Calculated properties

crystal  case  method  remark  result
clean W(110) surface  reaction HfCp2Cl2 → C10H9Cl2Hf* + H* (by C-H scission; HfCp2Cl2 = dichlorobis(cyclopentadienyl)hafnium) at a full inhibitor layer of aniline (bound by aniline → C6H6N* + ½ H2; 2.7 per nm²), less one molecule per cell,, 1.48 nm² supercell  r2SCAN+rVV10  -  Bader charge of the reacting W atom at the transition state 0.24 e; Bader charge of the reacting C atom at the transition state -0.29 e; Bader charge of the reacting H atom at the transition state -0.08 e
OH-terminated a-WO3 (4.1 OH/nm²) as a model for tungsten native oxide  reaction MoCl5 → MoCl4* + Cl* at a full inhibitor layer of acetic acid (bound by AcOH + OH* → C2H3O2* + H2O; 3.4 per nm²), less one molecule per cell,, 1.46 nm² supercell  r2SCAN+rVV10  an unconfirmed saddle; one patch of a glass that a learned potential made  Bader charge of the reacting W atom at the transition state 3.02 e; Bader charge of the reacting O atom at the transition state -1.02 e; Bader charge of the reacting Mo atom at the transition state 2.20 e; Bader charge of the reacting Cl atom at the transition state -0.54 e